formula	space group	theory	result
monoclinic PuWB<sub>3</sub>	#11	r2SCAN meta-GGA	electrons per atom (filled shells, B 2p) 2.4; band centre from the Fermi level (filled shells, B 2p) -4.87 eV
monoclinic Ba<sub>2</sub>RhZn	#11	r2SCAN meta-GGA	volume 33.1 Å³/atom
Bi(IO3)3	P21/c	r2SCAN meta-GGA	electron mass (along a) 0.45 m_e; electron mass (along b) 1.2 m_e; electron mass (normal to the ab plane) 1.3 m_e
tetragonal FrRb<sub>2</sub>PdF<sub>5</sub>	#127	r2SCAN meta-GGA	electron density of states mass 31 m_e; effective density of conduction states at 300 K 4.3e+21 per cm³; distance to the next conduction band 0.00 eV; hole density of states mass 45 m_e; effective density of valence states at 300 K 7.5e+21 per cm³; distance to the next valence band 0.00 eV